Computed values

neutral complex [WO(C₄H₄O₅)(OH)₂] in water, distorted octahedral, singlet, ligand bound by 1 alcohol O and 2 carboxyl O, protonated at carboxyl O; ligand, in any protonation state: L-malate; B3LYP-D4/C-PCM with no outer waters; bond length from W to the ligand's alcohol O 1.924 Å; shortest tungsten–carboxyl oxygen bond length 2.068 angstrom; W–O(ligand carboxyl) bond length (max.) 2.404 angstrom; bond length R(W–O_oxo) 1.711 angstrom; length of the W–O(H) bond 1.892 angstrom
Ru self-diffusion along the Σ13 (31-40)[0001] symmetric tilt grain boundary in hcp Ru; PBEsol (remark: the same calculation in r2SCAN missed its lab check); activation energy for Ru vacancy migration along [0001] 1.18 eV; activation energy for Ru vacancy migration along [57̄20] 1.34 eV; Ru self-interstitial migration energy along [0001] 0.53 eV
gas-phase reaction AlCp3 + H2O → AlCp2(OH) + CpH; transition-state theory on ωB97M-V//PBE0-D3(BJ) (remark: not checked against measurements; the reactants first form a complex; the barrier from the reactants' complex may be much higher); lg(k′/s⁻¹) at 200 °C and 100 Pa coreactant partial pressure, pseudo-first-order 4.6; lg(k′/s⁻¹) at 300 °C and 100 Pa coreactant partial pressure, pseudo-first-order 4.0; lg(k′/s⁻¹) at 400 °C and 100 Pa coreactant partial pressure, pseudo-first-order 3.7
antipolar orthorhombic (Pbca) ZrO2 with Ce on 6.25% of the cation sites, clamped to the polar phase's (001) plane at +1% biaxial strain, in its own lowest orientation, one quasi-random Zr30Ce2O64 cell; PBEsol (remark: not checked against measurements); energy referenced to the polar Pca21 film -8.8 meV per formula unit
H_i in amorphous InGaZnO₄ with a low mass density of 5.24 g/cm³, mean over O sites whose first shell is 1 Ga + 3 Zn; r²SCAN (remark: a learned potential made the glass; not checked against measurements); E − ⟨E⟩ over O sites at q = +1 0.23 eV
a-In–Ga–Zn–O with cation ratio In:Ga:Zn = 4:2:3, Zn atom (bonded to 5 O; 2.38 Å from the defect) at interstitial H (charge +1; as a hydroxyl; nearest metals Zn at 2.4 Å, In at 2.5 Å, Zn at 2.5 Å, In at 2.6 Å and In at 2.6 Å); r²SCAN (remark: such values missed their lab check; a learned potential made the glass); ⁶⁷Zn NMR quadrupolar coupling parameter C_Q -19.3 MHz; electric field gradient asymmetry parameter 0.36
hydroxylated wurtzite ZnO(0001), with 5.6 bridging OH per nm², Zn atom (in HOZn; bonded to O, and to 2 O of the surface) of the adsorbed product of the step O-ZnEt* + H2O → O-Zn(OH)* + C2H6 (earlier: ZnEt2 binds at O-H and loses Et as C2H6), coverage 0.92 per nm²; r²SCAN ΔSCF on r²SCAN+rVV10 geometries (remark: its lab check passed, but had no case like this; the slab has an unscreened polarization field; the product may have lower forms); Zn 2p3/2 core-level shift from the substrate line (final-state part only) 0.11 eV
α-cristobalite SiO₂(101) with single silanols (one OH per surface Si) at 4.9 per nm², reaction O-H* + MoOCl4 → O-MoCl4(OH)* (addition across a double bond), surface supercell of 1.63 nm²; ωB97M-V//r²SCAN+rVV10 with a CCSD(T) cluster correction (remark: not checked against measurements; a higher saddle may lie on the way); activation barrier relative to the adsorbed state 1.16 eV; maximum uphill energy along the reaction pathway, from any state to any later one 1.16 eV
RhSi (space group Pnma), randomly placed Rh atoms on Si sites, 3.0 per 100 lattice sites, or 6% of the Si sites; r²SCAN on PBEsol geometries (remark: a cell changed shape, which a film might not allow); estimated relative weight of Si states in the Fermi-level PDOS 9 %; estimated relative weight of Rh states in the Fermi-level PDOS 91 %
orthorhombic La₂InSi₂ (space group Pbam), r2SCAN-relaxed structure, c < a < b; PBEsol + Boltzmann transport with a constant mean free path (remark: the same calculation in r2SCAN missed its lab check; so anisotropic that a polycrystal's value can lie far from the mean); Hall carrier concentration nH at 295 K (from the magnitude of the mean RH) 0.532 ×10²² cm⁻³; Hall mobility at 295 K divided by the mean free path in nm 3.53 cm2/V·s
an extra Rh atom in amorphous Ni50Ta50, relaxed from the largest voids, mean over sites; r²SCAN (remark: a learned potential made the glass); net Bader charge on Rh at the saddle point of the lowest-barrier jump -1.07 e; Bader atomic volume of Rh at the saddle point of the lowest-barrier jump 17.2 Å^3; Rh magnetic moment at the saddle point of the easiest hop 0.0 μB; NN distance of Rh (saddle point, lowest-barrier hop) 2.39 angstrom
reaction SiF₃I(a) → SiF₃(a) + I(a) on PtSi(011), Si termination, b < a < c axis convention; harmonic transition-state theory on RPBE//rev-vdW-DF2; log10 of the site-normalized backward rate constant in s⁻¹ at unit coverages, 300 °C -4.6; log10 of the fraction of gas-phase collisions with the surface that lead to reaction at 300 °C -10.3
Zn in place of one Si atom in the top plane of the Si-terminated C54-TiSi2(111) surface, axes a < b < c; rev-vdW-DF2 (remark: the clean surface is partly reconstructed); vertical offset of Zn above the highest atoms of the clean substrate 0.36 angstrom; off-center displacement of Zn 0.54 angstrom; nearest Zn–Si separation 2.61 angstrom; nearest Zn–Ti separation 2.72 angstrom; Bader charge on Zn -0.12 e; maximum host-atom displacement 0.18 angstrom
Ruddlesden-Popper Sr5Ti4O13, (001) film clamped to the lattice of SrVO3, space group Ccce; HSE06 on r²SCAN+rVV10 geometries (remark: not checked against measurements); computed VBM–CBM gap 3.55 eV
clean (100) surface of tungsten, one impact of a neutral 8 eV He atom, incident along the normal, on a line that passes 0.70 Å from W at the top and 1.64 Å from W 1.5 Å below the top, slab at 0 K, at the moment of the greatest force on the projectile; r²SCAN (remark: not checked against measurements; one trajectory, not a mean); P.E. w.r.t. the resting slab and a non-interacting projectile 5.95 eV
Hf-doped wurtzite Zn₀.₆₇Mg₀.₃₃O with Hf on 4.17% of cation sites and charge-compensating vacancies on 4.17% of cation sites, zero pressure, one Zn₂₈Mg₁₆Hf₂O₄₈ SQS, single-domain state; PBEsol (remark: not checked against measurements); C11 175 GPa; C12 106 GPa; C13 91 GPa; C33 122 GPa; C44 42 GPa